Simulation summary

- bulk tungsten (Im-3m), etch reaction W(s) + 3 CO(g) → W(CO)3(g): r2SCAN+rVV10 (remark: not checked against measurements) overall reaction energy per atom removed 1.36 eV
- amorphous phase of In-Ga-Zn-O with 3:2:1 cation stoichiometry, O atom (bonded to 2 In and 1 Ga; to 2 In and 2 Ga without the defect; 3.73 Å from the defect) at interstitial H (charge -1; as a hydroxyl; nearest metals Ga at 2.3 Å, Ga at 2.5 Å, In at 2.6 Å, In at 3.1 Å and In at 3.2 Å): HSE06 on r2SCAN geometries (remark: such values missed their lab check; a learned potential made the glass; metals trap two of the electrons, and in HSE06 such forms are almost never as stable as charge +1; includes a lasting rearrangement of the glass) quadrupole coupling C_Q of ¹⁷O 2.03 MHz
- Si (Fd-3m), Pt on Si's site at the 90° Shockley partial, Burgers vector 1/6⟨112⟩, line along ⟨110⟩, glide plane (111), core structure: glide set, with the single-period reconstruction, one defect per 15.4 Å of line: HSE06 on r2SCAN geometries (remark: the same calculation in r2SCAN missed its lab check) binding energy to the dislocation (positive if they attract, charge 0) 1.67 eV, binding energy to the dislocation (positive if they attract, charge -1) 1.66 eV
- hydroxylated α-Al2O3(1-102), with 4.1 terminal OH and 4.1 bridging OH per nm², band of the Al-O stretch of OH bonded to Al (5 modes per cell), 1.2 nm² cell: rev-vdW-DF2 (remark: such values missed their lab check in r2SCAN+rVV10) harmonic wavenumber (intensity-weighted mean) 656 cm-1
- the transition state for diffusion of B into the Al-terminated γ-TiAl(110) surface, indices of the four-atom cell, 1.5 B atoms/nm², between its most stable site on the surface and that up to 2.15 Å deep: rev-vdW-DF2 largest displacement of a host atom 0.84 Å, strain energy of the host lattice 1.57 eV
- amorphous indium gallium oxide with an atomic In:Ga ratio of 2:1, O atom (bonded to 4 In; 3.86 Å from the defect) at an O vacancy (charge 0; the missing O was bonded to 2 In and 1 Ga; nearest metals In at 1.9 Å, In at 2.1 Å, Ga at 2.2 Å, In at 3.6 Å and In at 3.6 Å): LAK on r2SCAN geometries (remark: such values missed their lab check; a learned potential made the glass; it may ionize in a larger cell; the sign means little, as η is near 1) quadrupole coupling C_Q of ¹⁷O 1.62 MHz
- single H-WTe₂ sheet on a polar single sheet of Ga₂S₃ in the α-In₂Se₃ structure type, 1×1 on 1×1 cells, the polar layer strained to fit, the polar layer's dipole away from H-WTe2, which lies on its sixfold side: optB86b-vdW (remark: not checked against measurements; rough, as the gap is nearly or fully closed) electrostatic potential step (vacuum above minus below) -1.196 V
- ZrO₂(1̄11) (monoclinic, clean surface), etch step ClF3(g) → ClF2 (on 1 O) + F (on 1 Zr) (ClF3 breaking its Cl-F bond), lateral cell size: 1.33 nm²: r2SCAN+rVV10 (remark: other bonds change too; charges from the smooth valence density) total Bader charge of the atoms that came from the gas (at the transition state) -0.40 e
- amorphous In-Ga oxide (In:Ga = 1:5), O atom (bonded to 1 In and 2 Ga; 3.66 Å from the defect) at an O vacancy (charge 0; the missing O was bonded to 1 In and 2 Ga; nearest metals Ga at 1.5 Å, Ga at 1.7 Å, In at 2.2 Å, Ga at 3.5 Å and Ga at 3.6 Å): r2SCAN meta-GGA (remark: such values missed their lab check; a learned potential made the glass) quadrupole coupling C_Q of ¹⁷O 6.07 MHz, field-gradient asymmetry η 0.38
- bare Si0.5Ge0.5(100), with buckled dimers (p(2×2)), N atom (bonded to 3 H, and to Si of the surface) of intact adsorbed NH3, coverage 0.82 per nm²: r2SCAN+rVV10 (remark: one random arrangement of the alloy) bond length N-H 1.02 Å, bond length N-Si (to the surface) 1.96 Å, height above the adsorbate-free surface's top heavy atom 1.0 Å
- Se-doped AlN (P63mc, 1.39% of N sites substituted, 6.7×10²⁰ cm⁻³), neutral dopant array, unrelaxed cell (undoped r2SCAN lattice), site symmetry m, SOC off: LAK on r2SCAN geometries (remark: not checked against measurements) shift of the valence band edge on doping (aligned at the host's cores) 0.023 eV, spectral weight kept by the valence band edge 79 %, share of the valence band edge on Se 6.7 %, spin splitting of the valence band edge (minority minus majority) 0.009 eV, shift of the conduction band edge on doping (aligned at the host's cores) 0.012 eV, spectral weight kept by the conduction band edge 86 %
- gallium nitride (GaN), Al incorporated on the Ga sublattice next to a native N interstitial, charge +3, atom: Al with 5 N at 1.86 to 2.19 Å and 3 Ga at 2.68 Å, part of the defect: r2SCAN meta-GGA Bader charge of Al (ground state) 2.44 e
- TiSi2 (Cmcm), He migration by the interstitial mechanism, in the fastest direction, along [001], under 1 bar of He, as if the solution stayed dilute and no compound formed: r2SCAN + harmonic transition-state theory (remark: not checked against measurements; the barrier within one plane is at rougher settings; reaching this path from the most stable site may cost more) log10 of the permeability in atoms/(m s) (100 °C) -51.5, log10 of the permeability in atoms/(m s) (400 °C) -21.6, log10 of the permeability in atoms/(m s) (800 °C) -7.7
- amorphous indium gallium oxide with an atomic In:Ga ratio of 1:2, Ga atom (bonded to 4 O; 3.89 Å from the defect) at an O vacancy (charge 0; the missing O was bonded to 1 In and 2 Ga; nearest metals Ga at 1.6 Å, In at 1.7 Å, Ga at 1.9 Å, Ga at 3.0 Å and Ga at 3.4 Å): r2SCAN meta-GGA (remark: such values missed their lab check; a learned potential made the glass; the sign means little, as η is near 1) quadrupole coupling C_Q of ⁷¹Ga -15.5 MHz, field-gradient asymmetry η 0.96
- individual In atom on the (111) surface of Ag: RPBE (remark: the same calculation in r2SCAN+rVV10 missed its lab check on metal adatoms) adsorption energy from the free atom (negative if bound) -1.706 eV
- clean Ir(111), band of the antisymmetric Mo-O stretch of O bonded to Ir and Mo (one mode per cell) at the reacting site before the step MoO2Cl* → MoO2* + Cl* (earlier: MoO2Cl2 dissociates at its bond to Cl), slab model with a cell area of 1.0 nm²: rev-vdW-DF2 mean length of the stretching bonds 1.780 Å
- hydroxylated rutile SnO2(110), with 4.7 terminal OH and 4.7 bridging OH per nm², etch step *Sn + *OH + HBr(g) → *Sn-Br + H2O(g) (HBr turning OH into H2O), lateral cell size: 1.29 nm²: r2SCAN+rVV10 (remark: sensitive to the slab's thickness; the saddle covers only a later part of the step; charges from the smooth valence density) Bader charge of the reacting Sn atom at the transition state 2.47 e, Bader charge of the reacting O atom at the transition state -1.36 e, Bader charge of the reacting Br atom at the transition state -0.62 e, Bader charge of the reacting H atom at the transition state 0.64 e
- one CH4 molecule on free-standing graphene with a 16-atom hole (four rings, fused as in pyrene) whose 10 rim atoms are replaced by O: HSE06-D3(BJ) on r2SCAN+rVV10 geometries (remark: r2SCAN+rVV10 missed its lab check on the few such cases measured) adsorption energy (in its physisorption well, negative if bound) -0.118 eV
- tetragonal SrTiO3 (I4/mcm), Ru on Ti's site, charge +1, spin 3/2, about C1 symmetry, nucleus: Ru with 6 O at 1.90 to 1.96 Å, part of the defect and with the most spin: r2SCAN on HSE06 geometries (remark: transition-metal guests' couplings missed their lab check; some of the distortion may be the host's own; the orbital term is left out, and may be large) isotropic ¹⁰¹Ru hyperfine coupling a 64.5 MHz, axial ¹⁰¹Ru hyperfine coupling b (A∥ = a + 2b) 0.08 MHz
- trimolybdenum silicide (Mo₃Si) (#223), He at an interstitial site, additional low-energy He_i geometry, neighbors Mo ×3 and Si ×1, nearest perfect-crystal Si site 1.66 Å away: r2SCAN meta-GGA (remark: rough, from a coarse k-mesh) relaxation volume 7.5 Å³
- gallium arsenide (GaAs), Cr incorporated on the Ga sublattice, charge -1, spin 2, about Cs symmetry, nucleus: Ga with 4 As at 2.44 to 2.47 Å, 3.99 Å from the atom with the most spin, mean of 4 alike: DD-PBE0 on HSE06 geometries (remark: the isotropic part lacks core polarization) isotropic ⁶⁹Ga hyperfine coupling a 27.7 MHz, axial ⁶⁹Ga hyperfine coupling b (A∥ = a + 2b) 0.48 MHz
- HF₂⁻-mediated Si–N bond breaking in the Si(OH)₃-NHSiH₃ cluster model of silicon nitride in water, associative attack at 1 molar etchant, with 2 more water molecules included explicitly: LC-ωPBE-D3(BJ)/SMD//B3LYP-D4 (remark: this method missed its lab check) Gibbs energy of the product complex relative to the separated reactants (25 °C) -20.4 kJ/mol
- beta-silicon nitride, C incorporated on the N sublattice next to C incorporated on the N sublattice, most stable geometry for each charge state: r2SCAN meta-GGA (remark: the pair may not be bound; not checked against measurements) relaxation volume (charge -2, Fermi level at the valence band top) 7.8 Å³, relaxation volume (charge -2, Fermi level at the conduction band bottom) 3.1 Å³, slope of the formation energy with tensile biaxial strain in the (001) plane (charge -2, Fermi level at the valence band top) -132 meV/%, slope of the formation energy with tensile strain under uniaxial stress along [100] (charge -2, Fermi level at the valence band top, minimum over orientations) -104 meV/%, slope of the formation energy with tensile strain under uniaxial stress along [100] (charge -2, Fermi level at the valence band top, maximum over orientations) 80 meV/%
- added Mo atom in a-TiSi₂O₆, average of the lowest-energy sites of the cells: DD-PBE0 on r2SCAN geometries (remark: not checked against measurements; a learned potential made the glass) transition level above valence band (+3/+2) 3.64 eV, transition level above valence band (+2/+1) 4.51 eV
- the reaction Rh(CH2CHCH2)2* + O* → Rh(CH2CHCH2)(CH2CHCH)* + OH* on Rh(100): harmonic transition-state theory on rev-vdW-DF2 (remark: this method missed its lab check on barriers) log10 of the forward rate constant in s⁻¹ (200 °C, per site at unit coverages) 3.8, log10 of the forward rate constant in s⁻¹ (300 °C, per site at unit coverages) 5.3, log10 of the forward rate constant in s⁻¹ (400 °C, per site at unit coverages) 6.4, log10 of the backward rate constant in s⁻¹ (300 °C, per site at unit coverages) 3.4
- CH₃O* dissociating to HCHO* + H* on Al/Cu-terminated η2-CuAl(001) (b < c < a): RPBE//rev-vdW-DF2 activation barrier from the adsorbed reactant 1.47 eV
- added Rh atom in a-Zr₂Al₂O₇, q = +3 e, Fermi level in mid-gap, arithmetic mean over the global-minimum sites of the cells: DD-PBE0 on r2SCAN geometries (remark: not checked against measurements; a learned potential made the glass) solution energy (against a free Rh atom) -2.06 eV
- Ni₂Al₃ (#164), vacancy-assisted In migration, substituting for Al, as a complex with a vacant Al site: RPBE on r2SCAN geometries (remark: not checked against measurements; the host rearranges differently round the pair and the lone vacancy; in the lowest pair an atom of Ni has filled the Al vacancy and left its own site empty) solute-vacancy binding energy (positive if they attract) 0.41 eV
- outward O diffusion at ScSi(010) (Sc-terminated), axes c < a < b, 1.7 O atoms/nm², from its most stable site 2.15 to 4.3 Å deep to that up to 2.15 Å deep: BEEF-vdW on rescaled rev-vdW-DF2 geometries (remark: not checked against measurements; run without spin, though it may be magnetic) overall barrier (without zero-point energy) 1.09 eV
- one O atom on free-standing graphene with a four-atom hole (one C and its three neighbours) whose 6 rim atoms each carry one H: r2SCAN+rVV10 (remark: r2SCAN+rVV10 missed the one such barrier measured) energy relative to the free atom (at the transition state for passing through) -1.75 eV, energy relative to ½ O2 (at the transition state for passing through) 1.06 eV, energy relative to an adatom on the pristine sheet (at the transition state for passing through) 0.04 eV
- amorphous InGaZnO₄, Ga atom (bonded to 4 O; to 5 O without the defect; 3.63 Å from the defect) at interstitial H (charge -1; as H on metal; nearest metals Zn at 1.6 Å, In at 1.9 Å, Zn at 2.5 Å, Ga at 3.5 Å and Ga at 3.5 Å): r2SCAN meta-GGA (remark: not checked against measurements; a learned potential made the glass; usually not the lowest form at this charge; without the cell's charged background, about 0.2 eV higher per unit of positive charge; with the core hole its sign may differ) initial-state Ga 1s binding-energy shift (relative to its element's mean in the defect-free film) 0.04 eV, initial-state Ga 1s binding-energy shift (relative to the same atom without the defect) -0.07 eV
- amorphous Si₂₈B₂₄N₅₄C₈H₁₀ cell representing SiBCN with 8 at.% H, reaction Si-N + HBr → Si-Br + H-N of one molecule with one Si-N bond, at one 1.67 Å bond picked as typical, with the attacked Si bonded to 3 N and 1 C, and the leaving N to 3 Si at angles of 124° and 140° to the bond, at the transition state: r2SCAN+rVV10 (remark: the glass is a bond-switching model; other bonds change too; the attacked bond doesn't fully break) imaginary wavenumber with the rest of the glass held still 513 cm-1, distance from the attacked Si to the leaving N 1.67 Å, distance from the attacked Si to the molecule's Br 2.28 Å, distance from the molecule's Br to the transferred H 1.59 Å, distance from the leaving N to the transferred H 1.76 Å